Calculated properties

## ScGeSbTe$_{4}$ (I$\bar{4}$m2)
r2SCAN results
remark: doubtful: it includes the strain energy of another functional's geometry
formation enthalpy: -0.4 eV atom⁻¹